AlI3 adsorbed on the (110) facet of Al3Ta with Al as the terminating layer | detailed balance with unit sticking on RPBE//rev-vdW-DF2 (remark: the same calculation in rev-vdW-DF2 missed its lab check on binding energies) | log10 of the desorption rate constant in s⁻¹ (200 °C) 1.2 | log10 of the desorption rate constant in s⁻¹ (300 °C) 3.9 | log10 of the desorption rate constant in s⁻¹ (400 °C) 5.8
Al(CH3)2Cl on the (111) surface of copper | detailed balance with unit sticking on optB88-vdW//rev-vdW-DF2 (remark: the same calculation in rev-vdW-DF2 missed its lab check on binding energies) | log10 of the desorption rate constant in s⁻¹ (200 °C) 6.1 | log10 of the desorption rate constant in s⁻¹ (300 °C) 7.9 | log10 of the desorption rate constant in s⁻¹ (400 °C) 9.2
AlI3 adsorbed on the (110) facet of Al3Ti with Al as the terminating layer | detailed balance with unit sticking on optB88-vdW//rev-vdW-DF2 (remark: the same calculation in rev-vdW-DF2 missed its lab check on binding energies; some starts fell apart, so it may be short-lived) | log10 of the desorption rate constant in s⁻¹ (200 °C) -7.5 | log10 of the desorption rate constant in s⁻¹ (300 °C) -3.3 | log10 of the desorption rate constant in s⁻¹ (400 °C) -0.4
CH2NH surface species on tetragonal MoSi2(110) with Mo and Si in the outermost layer | detailed balance with unit sticking on RPBE//rev-vdW-DF2 (remark: the same calculation in rev-vdW-DF2 missed its lab check on binding energies) | log10 of the desorption rate constant in s⁻¹ (200 °C) 5.5 | log10 of the desorption rate constant in s⁻¹ (300 °C) 7.7 | log10 of the desorption rate constant in s⁻¹ (400 °C) 9.2